DFT results

Calculations on the gas-phase reaction NiCl2 + CH3SH → Ni(CH3S)Cl + HCl with collision-limit rate theory on ωB97M-V//ωB97X-D3(BJ) (remark: this method missed its lab check on rates; no saddle was found, and the real rate may be far lower) yield a log10 k_∞ at 100 °C (upper limit, k_∞ in cm³ molecule⁻¹ s⁻¹) of -14.2, a log10 k_∞ at 200 °C (upper limit, k_∞ in cm³ molecule⁻¹ s⁻¹) of -13.1, a log10 k_∞ at 300 °C (upper limit, k_∞ in cm³ molecule⁻¹ s⁻¹) of -12.3 and a log10 k_∞ at 400 °C (upper limit, k_∞ in cm³ molecule⁻¹ s⁻¹) of -11.8.

Calculations on the gas-phase oxidative addition Rh(acac)(CO) + PH3 → RhH(acac)(PH2)(CO) (acac: acetylacetonate) with collision theory for hard spheres 5 Å across (remark: not checked against measurements; no saddle was found, and the real rate may be far lower; may be far slower at low pressure) yield a log10 k_∞ at 100 °C (upper limit, k_∞ in cm³ molecule⁻¹ s⁻¹) of -9.4, a log10 k_∞ at 200 °C (upper limit, k_∞ in cm³ molecule⁻¹ s⁻¹) of -9.3, a log10 k_∞ at 300 °C (upper limit, k_∞ in cm³ molecule⁻¹ s⁻¹) of -9.3 and a log10 k_∞ at 400 °C (upper limit, k_∞ in cm³ molecule⁻¹ s⁻¹) of -9.3.

Calculations on the gas-phase ligand exchange ZrH3Cl + SiH4 → ZrH4 + SiH3Cl with collision-limit rate theory on PBE0-D3(BJ)//ωB97X-D3(BJ) (remark: not checked against measurements; no saddle was found, and the real rate may be far lower) yield a log10 k_∞ at 100 °C (upper limit, k_∞ in cm³ molecule⁻¹ s⁻¹) of -28.9, a log10 k_∞ at 200 °C (upper limit, k_∞ in cm³ molecule⁻¹ s⁻¹) of -24.7, a log10 k_∞ at 300 °C (upper limit, k_∞ in cm³ molecule⁻¹ s⁻¹) of -22.0 and a log10 k_∞ at 400 °C (upper limit, k_∞ in cm³ molecule⁻¹ s⁻¹) of -20.1.

Calculations on the gas-phase ligand exchange TiH2I2 + AlH3 → TiH3I + AlH2I with collision-limit rate theory on PBE0-D3(BJ)//ωB97X-D3(BJ) (remark: not checked against measurements; no saddle was found, and the real rate may be far lower; the pair may be trapped as a complex) yield a log10 k_∞ at 100 °C (upper limit, k_∞ in cm³ molecule⁻¹ s⁻¹) of -15.4, a log10 k_∞ at 200 °C (upper limit, k_∞ in cm³ molecule⁻¹ s⁻¹) of -13.9, a log10 k_∞ at 300 °C (upper limit, k_∞ in cm³ molecule⁻¹ s⁻¹) of -13.0 and a log10 k_∞ at 400 °C (upper limit, k_∞ in cm³ molecule⁻¹ s⁻¹) of -12.3.

Calculations on the gas-phase abstraction SiH(N(CH3)2)3 + Br → SiH(N(CH2)(CH3))(N(CH3)2)2 + HBr with collision-limit rate theory on ωB97M-V//ωB97X-D3(BJ) (remark: no saddle was found, and the real rate may be far lower) yield a log10 k_∞ at 100 °C (upper limit, k_∞ in cm³ molecule⁻¹ s⁻¹) of -10.5, a log10 k_∞ at 200 °C (upper limit, k_∞ in cm³ molecule⁻¹ s⁻¹) of -9.9, a log10 k_∞ at 300 °C (upper limit, k_∞ in cm³ molecule⁻¹ s⁻¹) of -9.7 and a log10 k_∞ at 400 °C (upper limit, k_∞ in cm³ molecule⁻¹ s⁻¹) of -9.5.

With collision-limit rate theory on r²SCAN-D4//ωB97X-D3(BJ), we obtain for the gas-phase protolysis Sc(acac)3 + CH3OH → Sc(CH3O)(acac)2 + Hacac (Hacac: acetylacetone (enol), acac: acetylacetonate) (remark: the same calculation in ωB97M-V missed its lab check on rates; no saddle was found, and the real rate may be far lower) a log10 k_∞ at 100 °C (upper limit, k_∞ in cm³ molecule⁻¹ s⁻¹) of -17.4, a log10 k_∞ at 200 °C (upper limit, k_∞ in cm³ molecule⁻¹ s⁻¹) of -15.4, a log10 k_∞ at 300 °C (upper limit, k_∞ in cm³ molecule⁻¹ s⁻¹) of -14.1 and a log10 k_∞ at 400 °C (upper limit, k_∞ in cm³ molecule⁻¹ s⁻¹) of -13.2.

With collision theory for hard spheres 5 Å across, we obtain for the gas-phase oxidative addition Rh(MeCp) + SiHCl3 → RhH(SiCl3)(MeCp) (remark: not checked against measurements; no saddle was found, and the real rate may be far lower; needs a change of spin, so may be far slower; may be far slower at low pressure) a decadic logarithm of an upper limit on the high-pressure rate constant k_∞ (cm³ molecule⁻¹ s⁻¹) on the singlet potential energy surface at 100 °C of -9.6, a decadic logarithm of an upper limit on the high-pressure rate constant k_∞ (cm³ molecule⁻¹ s⁻¹) on the singlet potential energy surface at 200 °C of -9.5, a decadic logarithm of an upper limit on the high-pressure rate constant k_∞ (cm³ molecule⁻¹ s⁻¹) on the singlet potential energy surface at 300 °C of -9.5 and a decadic logarithm of an upper limit on the high-pressure rate constant k_∞ (cm³ molecule⁻¹ s⁻¹) on the singlet potential energy surface at 400 °C of -9.5.

Calculations on the vapor-phase ligand metathesis of Ti(CH3)2Br2 with Al(CH3)3 giving Ti(CH3)3Br and Al(CH3)2Br with collision-limit rate theory on ωB97M-V//ωB97X-D3(BJ) (remark: not checked against measurements; no saddle was found, and the real rate may be far lower) yield a log10 k_∞ at 100 °C (upper limit, k_∞ in cm³ molecule⁻¹ s⁻¹) of -10.9, a log10 k_∞ at 200 °C (upper limit, k_∞ in cm³ molecule⁻¹ s⁻¹) of -10.4, a log10 k_∞ at 300 °C (upper limit, k_∞ in cm³ molecule⁻¹ s⁻¹) of -10.1 and a log10 k_∞ at 400 °C (upper limit, k_∞ in cm³ molecule⁻¹ s⁻¹) of -9.9.

Calculations on the gas-phase reaction Sc(CH3O)2Br + CH3OH → Sc(CH3O)3 + HBr with collision-limit rate theory on PW6B95-D3(BJ)//ωB97X-D3(BJ) (remark: the same calculation in ωB97M-V missed its lab check on rates; no saddle was found, and the real rate may be far lower) yield a log10 k_∞ at 100 °C (upper limit, k_∞ in cm³ molecule⁻¹ s⁻¹) of -16.7, a log10 k_∞ at 200 °C (upper limit, k_∞ in cm³ molecule⁻¹ s⁻¹) of -15.2, a log10 k_∞ at 300 °C (upper limit, k_∞ in cm³ molecule⁻¹ s⁻¹) of -14.3 and a log10 k_∞ at 400 °C (upper limit, k_∞ in cm³ molecule⁻¹ s⁻¹) of -13.6.

With collision theory for hard spheres 5 Å across, we obtain for the gas-phase ligand exchange Zr(N(CH3)2)4 + AlCl3 → Zr(N(CH3)2)3Cl + Al(N(CH3)2)Cl2 (remark: not checked against measurements; no saddle was found, and the real rate may be far lower; the pair may be trapped as a complex) a log10 k_∞ at 100 °C (upper limit, k_∞ in cm³ molecule⁻¹ s⁻¹) of -9.6, a log10 k_∞ at 200 °C (upper limit, k_∞ in cm³ molecule⁻¹ s⁻¹) of -9.6, a log10 k_∞ at 300 °C (upper limit, k_∞ in cm³ molecule⁻¹ s⁻¹) of -9.5 and a log10 k_∞ at 400 °C (upper limit, k_∞ in cm³ molecule⁻¹ s⁻¹) of -9.5.

Calculations on the vapor-phase ligand metathesis of MoH3Cl with AlH3 giving MoH4 and AlH2Cl with collision-limit rate theory on r²SCAN-D4//ωB97X-D3(BJ) (remark: not checked against measurements; no saddle was found, and the real rate may be far lower; the pair may be trapped as a complex) yield a log10 k_∞ at 100 °C (upper limit, k_∞ in cm³ molecule⁻¹ s⁻¹) of -9.5, a log10 k_∞ at 200 °C (upper limit, k_∞ in cm³ molecule⁻¹ s⁻¹) of -9.5, a log10 k_∞ at 300 °C (upper limit, k_∞ in cm³ molecule⁻¹ s⁻¹) of -9.5 and a log10 k_∞ at 400 °C (upper limit, k_∞ in cm³ molecule⁻¹ s⁻¹) of -9.5.